Simulation summary

r2SCAN run on BaNiCuSb2 (space group I-4m2, No. 119) finished: principal EFG component Vzz at the Ba site = -1.36 ×10²¹ V/m², Ba quadrupolar asymmetry parameter ηQ = 0.00, Ba quadrupolar coupling constant CQ (absolute value) = 7.74 MHz, highest Ba NQR frequency = 3.87 MHz, principal EFG component Vzz at the Ni site = 0.26 ×10²¹ V/m², Ni quadrupolar asymmetry parameter ηQ = 0.00
r2SCAN run on Y2FeNiC (space group P4/mmm, No. 123) finished: principal EFG component Vzz at the Y site = -17.8 ×10²¹ V/m², Y quadrupolar asymmetry parameter ηQ = 0.13, principal EFG component Vzz at the Fe site = -13.3 ×10²¹ V/m², Fe quadrupolar asymmetry parameter ηQ = 0.00, principal EFG component Vzz at the Ni site = 0.51 ×10²¹ V/m², Ni quadrupolar asymmetry parameter ηQ = 0.00
r2SCAN+rVV10 run on LaPd2Bi2 (space group P2_1/m, No. 11) finished: principal EFG component Vzz at the La site = -1.81 ×10²¹ V/m², La quadrupolar asymmetry parameter ηQ = 0.93, La quadrupolar coupling constant CQ (absolute value) = 9.00 MHz, highest La NQR frequency = 1.75 MHz
r2SCAN run on Sc8Ge3BiTe4 (space group R-3m, No. 166) finished: principal EFG component Vzz at the Ge site = 0.57 ×10²¹ V/m², Ge quadrupolar asymmetry parameter ηQ = 0.05, Ge quadrupolar coupling constant CQ (absolute value) = 2.68 MHz, highest Ge NQR frequency = 0.446 MHz, principal EFG component Vzz at the Bi site = 0.75 ×10²¹ V/m², Bi quadrupolar asymmetry parameter ηQ = 0.00